## wurtzite aluminum nitride, (v(N)–Sc(Al)) defect complex, charge +3, atom: Al with 4 N at 1.82 to 2.14 Å and 3 Al at 2.61 to 2.62 Å, 2.7 Å from the defect
r2SCAN results
Bader charge of Al (ground state): 2.37 e
change in the Bader charge of Al (from the perfect crystal): -0.03 e